hexagonal La2O3, Si dopant on a La site neighboring an Y dopant on a La site, charge 0, spin 1/2, about Cs symmetry, nucleus: La with 7 O at 2.37 to 2.75 Å, 7.0 Å from the atom with the most spin; DFT-HSE06 (remark: this charge is never the stable one; the isotropic part lacks core polarization); principal ¹³⁹La hyperfine coupling of smallest magnitude: 11.7 MHz; intermediate-magnitude principal value of the ¹³⁹La hyperfine tensor: 12.3 MHz; ¹³⁹La A-tensor principal component (largest in magnitude): 12.7 MHz
rutile SnO2 [P42/mnm], Os on Sn's site, net spin 2 μB at charge +2 and 3 μB at charge +1, in a metastable form at charge +2; HISS (remark: such values missed their lab check); Franck–Condon shift dFC in charge state +2, from the geometry of charge state +1: 0.92 eV; Huang-Rhys parameter for charge state +2, from the relaxed geometry of charge state +1: 18; effective vibrational energy ħΩ of the charge +2 state along the +2/+1 configuration coordinate: 44 meV; Franck–Condon shift dFC in charge state +1, from the geometry of charge state +2: 1.01 eV; Huang-Rhys parameter for charge state +1, from the relaxed geometry of charge state +2: 20; effective vibrational energy ħΩ of the charge +1 state along the +2/+1 configuration coordinate: 45 meV